formula & symmetry & system & theory & result \\
\hline
Mg2PbSiSb4 & I-4 & -0.8% biaxial strain in the (001) plane & DFT-r2SCAN & lowest zone-centre optic mode frequency (negative when imaginary) 41.65 1/cm \\
ordered Sc$_{0.5}$Al$_{0.5}$N & P4/mmm & +1.2% (001) biaxial strain & PET-MAD-S 1.6 (machine-learned potential) & strain energy per atom 3.922 meV atom⁻¹; average in-plane stress (tensile positive) 5.091 GPa \\